Computed values

Crystal & Space group & Functional & Result \\
\hline
CuAl4 & R-3m & DFT-HSE06 & lowest optical phonon at the zone centre (negative if imaginary) 95.23 cm⁻¹ \\
RbCdIrH6 & F-43m & PET-MAD-S 1.6 (machine-learned potential) & volume 11.9 Å³/atom \\